First-principles data

crystal & functional & remark & activation barrier from the separately adsorbed reactants [eV] \\
\hline
reaction CoH* + H* → Co* + H$_{2}$* on Al/Co-terminated CoAl(110) & rev-vdW-DF2 & this method missed its lab check; the program warned about an electronic state; probably too high; only an estimate, as no saddle converged & 1.05 \\
formation of MoOBr$_{2}$* and H$_{2}$O* from MoO(OH)Br$_{2}$* and H* on Si-terminated MoSi$_{2}$(10$\bar{1}$1) (hexagonal phase) & r²SCAN+rVV10//rev-vdW-DF2 & the same calculation in rev-vdW-DF2 missed its lab check; only an estimate, as no saddle converged & 1.46 \\